compound	system	method	remark	result
perovskite-phase SrHfO3 with 2 niobium substituted for hafnium and 1 strontium vacancy for every 8 formula units	lowest-energy config. found, stress = 0, SG P1, pseudocubic a ≤ b ≤ c, single domain, 0 K, const. strain	DFT (PBEsol)	not checked against measurements; the cell is polar, so this may be a frozen ferroelectric's response	differential permittivity along b averaged over fields from −1 to +1 MV/cm 46.8; change in b-axis polarization from 0 to 1 MV/cm, for the stiffer sign of the field 4.03 μC/cm2; stored energy density ∫E dP from 0 to 1 MV/cm along b, on the stiffer side of the P–E curve 2.00 J/cm³; P_ind along b at 1 MV/cm (softer field polarity) 4.08 μC/cm2; energy storage density at 1 MV/cm along b, in the softer direction 2.04 J/cm³
perovskite CaHfO3	stress-free, space group Pnma, pseudocubic axes a ≤ b ≤ c, single domain at 0 K and fixed strain	DFT (PBEsol)	not checked against measurements	relative permittivity ε_r in the a direction from the D–E chord between ±1 MV/cm 40.8; induced polarization P_ind (1 MV/cm, E ∥ a) 3.52 μC/cm2; energy-storage density W at E = 1 MV/cm (E ∥ a) 1.76 J/cm³
Hf-substituted perovskite BaTiO3 (6 Hf on Ti sites per 8 formula units)	monodomain at 0 K and constant strain, one unstressed quasi-random configuration, SG P4mm, pseudocubic lattice parameters a ≤ b ≤ c	DFT (PBEsol)	not checked against measurements; the cell is polar, so this may be a frozen ferroelectric's response; its symmetry isn't settled	differential permittivity along b averaged over fields from −1 to +1 MV/cm 77.1; induced dipole moment per unit volume along b in a 1 MV/cm field 6.74 μC/cm2; volumetric capacitive energy density at 1 MV cm⁻¹ along b 3.20 J/cm³
TiO2 in its rutile form	(110) film at -1% biaxial strain, space group Cmmm, the ideal rutile cell's axes a ≤ b, single domain at 0 K and fixed strain	DFT-LDA	the same calculation in r2SCAN+rVV10 missed its lab check; its symmetry isn't settled; undoped rutile TiO2 comes out much too soft	relative permittivity normal to the film between −1 and +1 MV/cm 202; electric-field-induced polarisation normal to the film plane at 1 MV/cm 17.84 μC/cm2; electrostatic energy density stored at 1 MV/cm along the film normal 7.35 J/cm³
anatase TiO2 co-doped with 1 Sc and 1 P on Ti sites per 8 formula units	T = 0 K, single domain, strain fixed at the zero-stress geometry, most favorable configuration found, SG Cm, ideal anatase cell axes, a ≤ b	r²SCAN+rVV10 with PBEsol's Born charges and ε∞	this method missed its lab check	relative permittivity ε_r in the a direction from the D–E chord between ±1 MV/cm 36.8; induced polarization P_ind (1 MV/cm, E ∥ a) 3.17 μC/cm2; energy-storage density W at E = 1 MV/cm (E ∥ a) 1.58 J/cm³
TiO2 in the rutile structure with Ti partially replaced by Al and Sb (4 and 4, respectively, in 8 formula units)	lowest arrangement found, stress-free, space group P-421m, the ideal rutile cell's axes a ≤ b, single domain at 0 K and fixed strain	DFT (PBEsol)	the same calculation in r2SCAN+rVV10 missed its lab check; undoped rutile TiO2 comes out much too soft	differential permittivity along b averaged over fields from −1 to +1 MV/cm 12.3; induced dipole moment per unit volume along b in a 1 MV/cm field 1.00 μC/cm2; volumetric capacitive energy density at 1 MV cm⁻¹ along b 0.50 J/cm³
TiO2 in the rutile structure with Ti partially replaced by Al and P (1 and 1, respectively, in 8 formula units)	energetically most favorable arrangement found, no external stress, P1 space group, axes of the rutile parent cell with a ≤ b, single-domain fixed-cell response at 0 K	DFT (PBEsol)	the same calculation in r2SCAN+rVV10 missed its lab check; the cell is polar, so this may be a frozen ferroelectric's response; undoped rutile TiO2 comes out much too soft	c-axis large-signal dielectric constant κ for a ±1 MV/cm field swing 51.8; induced dipole moment per unit volume at 1 MV/cm along +c or −c, whichever is dielectrically stiffer 4.24 μC/cm2; U_stored (1 MV/cm, E ∥ c, stiffer polarity) 2.07 J/cm³; dielectric polarization induced by a c-axis bias of 1 MV/cm of the softer polarity 4.76 μC/cm2; W_st at 1 MV/cm (field along the softer of ±c) 2.41 J/cm³
perovskite SrTiO3 supercell of 4 formula units with 1 Ti replaced by Sc and another 1 by Nb	lowest-energy config. found, stress = 0, SG P1, pseudocubic a ≤ b ≤ c, single domain, 0 K, const. strain	DFT (PBEsol)	the same calculation in r2SCAN+rVV10 missed its lab check; functionals disagree on how polar it is; the cell is polar, so this may be a frozen ferroelectric's response; omits the quantum motion that keeps real SrTiO3 non-polar	c-axis large-signal dielectric constant κ for a ±1 MV/cm field swing 117; induced dipole moment per unit volume at 1 MV/cm along +c or −c, whichever is dielectrically stiffer 8.95 μC/cm2; U_stored (1 MV/cm, E ∥ c, stiffer polarity) 3.94 J/cm³; dielectric polarization induced by a c-axis bias of 1 MV/cm of the softer polarity 11.54 μC/cm2; W_st at 1 MV/cm (field along the softer of ±c) 5.23 J/cm³
(Ca, F) co-doped rutile TiO2 with 1 Ca replacing Ti and 2 F replacing O in 8 formula units	energetically most favorable arrangement found, no external stress, P1 space group, axes of the rutile parent cell with a ≤ b, single-domain fixed-cell response at 0 K	DFT-LDA	the same calculation in r2SCAN+rVV10 missed its lab check; the cell is polar, so this may be a frozen ferroelectric's response; undoped rutile TiO2 comes out much too soft	c-axis large-signal dielectric constant κ for a ±1 MV/cm field swing 63.8; induced dipole moment per unit volume at 1 MV/cm along +c or −c, whichever is dielectrically stiffer 5.42 μC/cm2; U_stored (1 MV/cm, E ∥ c, stiffer polarity) 2.68 J/cm³; dielectric polarization induced by a c-axis bias of 1 MV/cm of the softer polarity 5.71 μC/cm2; W_st at 1 MV/cm (field along the softer of ±c) 2.86 J/cm³
a (110) superlattice of perovskite SrTiO3 and LaAlO3	1 and 1 cation planes in turn, stress-free, space group Pmma, pseudocubic axes a ≤ b, single domain at 0 K and fixed strain	r²SCAN+rVV10 with PBEsol's Born charges and ε∞	this method missed its lab check; omits the quantum motion that keeps real SrTiO3 non-polar	out-of-plane ε_r between E = ±1 MV/cm 49.0; induced polarization perpendicular to the layers at E = 1 MV/cm 4.25 μC/cm2; energy storage density (ESD) for a cross-plane field of 1 MV/cm 2.13 J/cm³
perovskite SrTiO3	(110) film at -1% biaxial strain, space group C2/m, pseudocubic axes a ≤ b, single domain at 0 K and fixed strain	DFT-LDA	the same calculation in r2SCAN+rVV10 missed its lab check; functionals disagree on whether it's polar; omits the quantum motion that keeps real SrTiO3 non-polar	relative permittivity normal to the film between −1 and +1 MV/cm 201; electric-field-induced polarisation normal to the film plane at 1 MV/cm 17.68 μC/cm2; electrostatic energy density stored at 1 MV/cm along the film normal 6.66 J/cm³
rutile-structured TiO2 with 1 beryllium substituted for titanium and 2 interstitially incorporated hydrogen per 16 formula units	energetically most favorable arrangement found, no external stress, P1 space group, axes of the rutile parent cell with a ≤ b, single-domain fixed-cell response at 0 K	DFT-LDA	the same calculation in r2SCAN+rVV10 missed its lab check; the rutile cell is partly reconstructed; the rutile cell can't hold a distortion that may lower it; the cell is polar, so this may be a frozen ferroelectric's response; undoped rutile TiO2 comes out much too soft	c-axis large-signal dielectric constant κ for a ±1 MV/cm field swing 153; induced dipole moment per unit volume at 1 MV/cm along +c or −c, whichever is dielectrically stiffer 13.13 μC/cm2; U_stored (1 MV/cm, E ∥ c, stiffer polarity) 6.26 J/cm³; dielectric polarization induced by a c-axis bias of 1 MV/cm of the softer polarity 13.74 μC/cm2; W_st at 1 MV/cm (field along the softer of ±c) 6.60 J/cm³
perovskite SrTiO3 with 1 Ca for Ti and 1 O vacancy in 4 formula units	lowest arrangement found, stress-free, space group Cm, pseudocubic axes a ≤ b ≤ c, single domain at 0 K and fixed strain	r²SCAN+rVV10 with PBEsol's Born charges and ε∞	this method missed its lab check; the perovskite cell is partly reconstructed; the cell is polar, so this may be a frozen ferroelectric's response; omits the quantum motion that keeps real SrTiO3 non-polar	differential permittivity along b averaged over fields from −1 to +1 MV/cm 50.5; change in b-axis polarization from 0 to 1 MV/cm, for the stiffer sign of the field 4.19 μC/cm2; stored energy density ∫E dP from 0 to 1 MV/cm along b, on the stiffer side of the P–E curve 2.03 J/cm³; P_ind along b at 1 MV/cm (softer field polarity) 4.57 μC/cm2; energy storage density at 1 MV/cm along b, in the softer direction 2.26 J/cm³
cell of 16 MgO formula units in the NaCl structure with 5 Be substituting for Mg	lowest-energy config. found, stress = 0, SG P1, pseudocubic a ≤ b ≤ c, single domain, 0 K, const. strain	DFT-LDA	not checked against measurements; the rock-salt cell is probably only metastable; r2SCAN+rVV10 misses the rise in permittivity seen in real (Be,Mg)O films	c-axis large-signal dielectric constant κ for a ±1 MV/cm field swing 10.0; polarization change ΔP along c under an applied field of 1 MV/cm 0.80 μC/cm2; energy storage density at 1 MV/cm along c 0.40 J/cm³
Ruddlesden-Popper-type Ba3Ti2O7	stress-free, space group Fmm2, the ideal Ruddlesden-Popper cell's axes a ≤ b, single domain at 0 K and fixed strain	DFT-LDA	the same calculation in r2SCAN+rVV10 missed its lab check; functionals disagree on how polar it is; seems to include a switch that may be irreversible; the cell is polar, so this may be a frozen ferroelectric's response	differential permittivity along b averaged over fields from −1 to +1 MV/cm 177; change in b-axis polarization from 0 to 1 MV/cm, for the stiffer sign of the field 8.42 μC/cm2; stored energy density ∫E dP from 0 to 1 MV/cm along b, on the stiffer side of the P–E curve 3.29 J/cm³; P_ind along b at 1 MV/cm (softer field polarity) 22.69 μC/cm2; energy storage density at 1 MV/cm along b, in the softer direction 3.39 J/cm³
Gd-doped anatase TiO2 with 2 Gd substituting for Ti and 1 oxygen vacancy per 12 formula units	lowest in energy of the arrangements tried, relaxed to σ_ij = 0, P1 space group, ideal anatase frame with a ≤ b, one domain, fixed-strain response at 0 K	DFT (PBEsol)	the same calculation in r2SCAN+rVV10 missed its lab check; the anatase cell is partly reconstructed; the cell is polar, so this may be a frozen ferroelectric's response	differential permittivity along b averaged over fields from −1 to +1 MV/cm 33.7; change in b-axis polarization from 0 to 1 MV/cm, for the stiffer sign of the field 2.85 μC/cm2; stored energy density ∫E dP from 0 to 1 MV/cm along b, on the stiffer side of the P–E curve 1.41 J/cm³; P_ind along b at 1 MV/cm (softer field polarity) 2.95 μC/cm2; energy storage density at 1 MV/cm along b, in the softer direction 1.48 J/cm³
rutile TiO2 with 2 Al_Ti and 1 V_O per 8-f.u. cell	lowest arrangement found, (101) film strained 50% of the way to the lattice of MoO2, space group P1, the ideal rutile cell's axes, single domain at 0 K and fixed strain	DFT-LDA	the same calculation in r2SCAN+rVV10 missed its lab check; undoped rutile TiO2 comes out much too soft	relative permittivity normal to the film between −1 and +1 MV/cm 60.6; field-induced polarization perpendicular to the film at 1 MV/cm, for the stiffer field polarity 5.20 μC/cm2; dielectric energy storage density under 1 MV/cm perpendicular to the film for the stiffer field sign 2.55 J/cm³
a (001) superlattice of rock-salt MgO and BeO	5 and 1 cation planes in turn, stress-free, space group P21, pseudocubic axes a ≤ b, single domain at 0 K and fixed strain	DFT (PBEsol)	not checked against measurements; functionals give different space groups; r2SCAN+rVV10 misses the rise in permittivity seen in real (Be,Mg)O films	out-of-plane ε_r between E = ±1 MV/cm 15.1; induced polarization perpendicular to the layers at E = 1 MV/cm 1.25 μC/cm2; energy storage density (ESD) for a cross-plane field of 1 MV/cm 0.63 J/cm³
perovskite modification of SrTiO3	(111) film clamped to the lattice of CaRuO3, space group P-1, pseudocubic axes a ≤ b ≤ c, single domain at 0 K and fixed strain	DFT-LDA	the same calculation in r2SCAN+rVV10 missed its lab check; omits the quantum motion that keeps real SrTiO3 non-polar	relative permittivity normal to the film between −1 and +1 MV/cm 173; electric-field-induced polarisation normal to the film plane at 1 MV/cm 15.27 μC/cm2; electrostatic energy density stored at 1 MV/cm along the film normal 6.83 J/cm³
anatase-type TiO2 doped with 2 Ti-site V and 2 O-site N per 8 formula units	lowest in energy of the arrangements tried, relaxed to σ_ij = 0, P21 space group, ideal anatase frame with a ≤ b, one domain, fixed-strain response at 0 K	DFT (PBEsol)	the same calculation in r2SCAN+rVV10 missed its lab check; the cell is polar, so this may be a frozen ferroelectric's response	differential permittivity along b averaged over fields from −1 to +1 MV/cm 49.0; change in b-axis polarization from 0 to 1 MV/cm, for the stiffer sign of the field 4.19 μC/cm2; stored energy density ∫E dP from 0 to 1 MV/cm along b, on the stiffer side of the P–E curve 2.07 J/cm³; P_ind along b at 1 MV/cm (softer field polarity) 4.31 μC/cm2; energy storage density at 1 MV/cm along b, in the softer direction 2.15 J/cm³
Ruddlesden-Popper-type Ca4Sn3O10	stress-free, space group P21/c, the ideal Ruddlesden-Popper cell's axes a ≤ b, single domain at 0 K and fixed strain	r²SCAN+rVV10 with PBEsol's Born charges and ε∞	not checked against measurements; the Ruddlesden-Popper cell can't hold tilts that may lower it	c-axis large-signal dielectric constant κ for a ±1 MV/cm field swing 14.6; polarization change ΔP along c under an applied field of 1 MV/cm 1.21 μC/cm2; energy storage density at 1 MV/cm along c 0.60 J/cm³
rutile TiO2 with 1 Zn_Ti and 1 V_O per 12-f.u. cell	lowest arrangement found, stress-free, space group Pm, the ideal rutile cell's axes a ≤ b, single domain at 0 K and fixed strain	DFT (PBEsol)	the same calculation in r2SCAN+rVV10 missed its lab check; the cell is polar, so this may be a frozen ferroelectric's response; undoped rutile TiO2 comes out much too soft	c-axis large-signal dielectric constant κ for a ±1 MV/cm field swing 258; induced dipole moment per unit volume at 1 MV/cm along +c or −c, whichever is dielectrically stiffer 15.88 μC/cm2; U_stored (1 MV/cm, E ∥ c, stiffer polarity) 5.86 J/cm³; dielectric polarization induced by a c-axis bias of 1 MV/cm of the softer polarity 29.70 μC/cm2; W_st at 1 MV/cm (field along the softer of ±c) 10.91 J/cm³
perovskite modification of SrTiO3	(110) film clamped to the lattice of SrIrO3, space group Cc, pseudocubic axes a ≤ b, single domain at 0 K and fixed strain	DFT (PBEsol)	the same calculation in r2SCAN+rVV10 missed its lab check; seems to include a switch that may be irreversible; the cell is polar, so this may be a frozen ferroelectric's response; omits the quantum motion that keeps real SrTiO3 non-polar	relative permittivity normal to the film between −1 and +1 MV/cm 289; field-induced polarization perpendicular to the film at 1 MV/cm, for the stiffer field polarity 10.51 μC/cm2; dielectric energy storage density under 1 MV/cm perpendicular to the film for the stiffer field sign 4.40 J/cm³
rock-salt MgO with 4 Be for Mg in 16 formula units	one quasi-random cell, (111) film clamped to the lattice of NbN, space group P1, pseudocubic axes a ≤ b ≤ c, single domain at 0 K and fixed strain	DFT (PBEsol)	not checked against measurements; the rock-salt cell is probably only metastable; the rock-salt cell is far from its ideal form; for one orientation of the dopants; r2SCAN+rVV10 misses the rise in permittivity seen in real (Be,Mg)O films	relative permittivity normal to the film between −1 and +1 MV/cm 13.8; field-induced polarization perpendicular to the film at 1 MV/cm, for the stiffer field polarity 1.11 μC/cm2; dielectric energy storage density under 1 MV/cm perpendicular to the film for the stiffer field sign 0.55 J/cm³
a (001) superlattice of anatase TiO2 and HfO2	3 and 1 cation planes in turn, stress-free, space group C2, the ideal anatase cell's axes a ≤ b, single domain at 0 K and fixed strain	r²SCAN+rVV10 with PBEsol's Born charges and ε∞	this method missed its lab check; functionals disagree on whether it's polar; the cell is polar, so this may be a frozen ferroelectric's response; its symmetry isn't settled	out-of-plane ε_r between E = ±1 MV/cm 22.5; induced polarization perpendicular to the layers at E = 1 MV/cm 1.90 μC/cm2; energy storage density (ESD) for a cross-plane field of 1 MV/cm 0.95 J/cm³
rutile cell of 8 TiO2 formula units in which hafnium replaces 3 of the titanium atoms	one quasi-random cell, stress-free, space group Imm2, the ideal rutile cell's axes a ≤ b, single domain at 0 K and fixed strain	DFT (PBEsol)	the same calculation in r2SCAN+rVV10 missed its lab check; the cell is polar, so this may be a frozen ferroelectric's response; undoped rutile TiO2 comes out much too soft	c-axis large-signal dielectric constant κ for a ±1 MV/cm field swing 85.3; polarization change ΔP along c under an applied field of 1 MV/cm 7.46 μC/cm2; energy storage density at 1 MV/cm along c 3.72 J/cm³
rutile TiO2 with 2 Y_Ti and 1 V_O per 8-f.u. cell	lowest in energy of the configurations sampled, (110) film fully strained on RuO2, Cm structure, undistorted rutile axes a ≤ b, monodomain at 0 K with strain held fixed	DFT-LDA	the same calculation in r2SCAN+rVV10 missed its lab check; the rutile cell is partly reconstructed; for one orientation of the dopants; the cell is polar, so this may be a frozen ferroelectric's response; undoped rutile TiO2 comes out much too soft	relative permittivity normal to the film between −1 and +1 MV/cm 14.5; electric-field-induced polarisation normal to the film plane at 1 MV/cm 1.20 μC/cm2; electrostatic energy density stored at 1 MV/cm along the film normal 0.60 J/cm³
TiO2 in its rutile form	(100) film strained 50% of the way to the lattice of RuO2, space group Pnn2, the ideal rutile cell's axes, single domain at 0 K and fixed strain	r²SCAN+rVV10 with PBEsol's Born charges and ε∞	this method missed its lab check; functionals disagree on how polar it is; the cell is polar, so this may be a frozen ferroelectric's response; undoped rutile TiO2 comes out much too soft	relative permittivity normal to the film between −1 and +1 MV/cm 305; electric-field-induced polarisation normal to the film plane at 1 MV/cm 26.91 μC/cm2; electrostatic energy density stored at 1 MV/cm along the film normal 11.64 J/cm³
TiO2 in the rutile structure with Ti partially replaced by Mg and Ta (1 and 2, respectively, in 16 formula units)	stress-free monoclinic cell (Cm), most stable ordering examined, axes of the rutile prototype with a ≤ b, constant-strain values for one domain at 0 K	r²SCAN+rVV10 with PBEsol's Born charges and ε∞	this method missed its lab check; the rutile cell can't hold a distortion that may lower it; functionals disagree on how polar it is; the cell is polar, so this may be a frozen ferroelectric's response; undoped rutile TiO2 comes out much too soft	c-axis large-signal dielectric constant κ for a ±1 MV/cm field swing 247; induced dipole moment per unit volume at 1 MV/cm along +c or −c, whichever is dielectrically stiffer 16.90 μC/cm2; U_stored (1 MV/cm, E ∥ c, stiffer polarity) 6.99 J/cm³; dielectric polarization induced by a c-axis bias of 1 MV/cm of the softer polarity 26.58 μC/cm2; W_st at 1 MV/cm (field along the softer of ±c) 9.46 J/cm³
rutile-structured TiO2 with 1 calcium substituted for titanium and 2 interstitially incorporated hydrogen per 16 formula units	energetically most favorable arrangement found, no external stress, P1 space group, axes of the rutile parent cell with a ≤ b, single-domain fixed-cell response at 0 K	r²SCAN+rVV10 with PBEsol's Born charges and ε∞	this method missed its lab check; the rutile cell can't hold a distortion that may lower it; undoped rutile TiO2 comes out much too soft	c-axis large-signal dielectric constant κ for a ±1 MV/cm field swing 153; induced dipole moment per unit volume at 1 MV/cm along +c or −c, whichever is dielectrically stiffer 12.57 μC/cm2; U_stored (1 MV/cm, E ∥ c, stiffer polarity) 6.04 J/cm³; dielectric polarization induced by a c-axis bias of 1 MV/cm of the softer polarity 14.28 μC/cm2; W_st at 1 MV/cm (field along the softer of ±c) 7.14 J/cm³
superlattice of alternating (100) layers of anatase TiO2 and HfO2	1 and 1 cation planes in turn, stress-free, space group P21/m, the ideal anatase cell's axes, single domain at 0 K and fixed strain	DFT-LDA	the same calculation in r2SCAN+rVV10 missed its lab check	out-of-plane ε_r between E = ±1 MV/cm 26.8; induced polarization perpendicular to the layers at E = 1 MV/cm 2.29 μC/cm2; energy storage density (ESD) for a cross-plane field of 1 MV/cm 1.15 J/cm³
cell of 16 MgO formula units in the NaCl structure with 1 Be substituting for Mg	(001) film at +1% biaxial strain, space group Cm, pseudocubic axes a ≤ b, single domain at 0 K and fixed strain	DFT (PBEsol)	not checked against measurements; r2SCAN+rVV10 misses the rise in permittivity seen in real (Be,Mg)O films	relative permittivity normal to the film between −1 and +1 MV/cm 9.71; field-induced polarization perpendicular to the film at 1 MV/cm, for the stiffer field polarity 0.77 μC/cm2; dielectric energy storage density under 1 MV/cm perpendicular to the film for the stiffer field sign 0.38 J/cm³